{"compound": "triclinic ZnP₂H₂", "space_group": "P1", "method": "r²SCAN", "density [g/cm³]": 2.86, "energy relative to competing phases [meV atom⁻¹]": 52, "cohesive energy [eV atom⁻¹]": 2.73}
{"compound": "Se–Al complex in a silicon layer with a thickness of 3 µm and a doping concentration of 1.5×10^15 cm^-3", "method": "VASP (PBE, one k-point)", "energy of the last level below the conduction-band edge [eV]": 0.158, "decimal logarithm of the dark-current density J_d [A/cm²]": -16.8}
{"compound": "tetragonal Ba₂Se₂S", "space_group": "I4₁md", "method": "r²SCAN+rVV10", "density [g/cm³]": 5.18, "cohesive energy [eV atom⁻¹]": 4.51}
{"compound": "hexagonal Ca₃CN₂S₂", "space_group": "P6₃/mmc", "method": "r²SCAN", "volume per atom [A^3/atom]": 19.0}
{"compound": "monoclinic AlInMgO₄", "space_group": "C2/m", "method": "a learned potential, on slabs that it relaxed and DFT didn't", "average surface energy of the equilibrium crystal shape from slabs relaxed with a machine-learned potential rather than DFT [J m⁻²]": 1.03, "fractional contribution of the dominant facet family to the Wulff surface area, using MLFF-relaxed rather than DFT-relaxed slabs [%]": 45, "flatness of the Wulff polyhedron based on surface slabs relaxed only with a machine-learned force field": 1.45, "elongation of the Wulff construction from slabs optimized with a machine learning interatomic potential but not with DFT": 1.07, "Wulff particle sphericity Ψ (surface slabs relaxed by a machine-learning force field, not DFT)": 0.82}
{"compound": "CaC2-type LuC₂", "method": "GGA-PBE", "net magnetization [μ_B/atom]": 0.00}
{"compound": "trigonal Bi₂LaLi₃", "space_group": "P-3m1", "method": "r²SCAN+rVV10", "formation energy [eV atom⁻¹]": -0.88}
{"compound": "Na2MoO4", "space_group": "Fddd", "experiment": "Na2MoO4 (cubic, H1_1 type, Fd-3m): density = 3.6 g/cm³", "method": "GGA-PBEsol", "density [g/cm³]": 3.24}
{"compound": "cubic PtSrP", "space_group": "P2₁3", "method": "r²SCAN", "formation energy [eV atom⁻¹]": -1.26}
{"compound": "tetragonal Ga₂Ra₃O₅Br₂", "space_group": "I4/mmm", "method": "r²SCAN+rVV10", "formation energy [eV atom⁻¹]": -2.41}
{"compound": "monoclinic B₄O₅Cl₂", "space_group": "C2", "method": "G₀W₀@r²SCAN", "calculated QP gap at the G0W0 level [eV]": 9.52}
{"compound": "tetragonal Al₆Zr₂H", "space_group": "P4/mmm", "method": "r²SCAN", "calculated VBM–CBM gap [eV]": 0.00}